{"formula": "monoclinic TiGeSi", "sg": "P2₁/c", "case": "(010) face, 9.8-Å-thick slab", "xc": "DFT-PBE", "density of states N(E) averaged over approximately EF ± 0.2 eV [states/eV per atom]": 0.606}
{"formula": "β-elemental tin", "sg": "I4₁/amd", "case": "(110) face, 4.1-Å-thick slab", "xc": "DFT-PBEsol", "remark": "doubtful: the k-mesh, or the interpolation on it, may be too coarse", "density of states N(E) averaged over approximately EF ± 0.2 eV [states/eV per atom]": 0.646}